Formula & Space group & Case & Method & Remark & Theoretical energy band gap [eV] \\
\hline
CdPtPd2 & P4/mmm & - & PBEsol & - & 0.0 \\
ZrTa2Fe3 & P4/mmm & - & HSE06 & - & 0.0 \\
CsCrTe2 & R3m & +1% biaxial strain in the (0001) plane, other dimensions held & HSE06 & - & 1.0 \\
Ti6Nb3FeRu2 & Cmmm & - & MS1 & - & 0.0 \\
BaSnF6 & Fm-3m & - & GW (G0W0 from r²SCAN) & - & 10.4 \\
Ba3Sr3Ir3Al2Ga & Cm & uniaxial strain ε = -1.6% along [010] & HSEsol & - & 0.0 \\
CsICl6 & R-3 & -1.5% biaxial strain in the (0001) plane & DD-RSH-CAM & - & 4.4 \\
Ti4CoCu8Al3 & P4/mmm & under an applied pressure of 8 GPa & HSEsol & doubtful: the cell isn't fully relaxed & 0.0 \\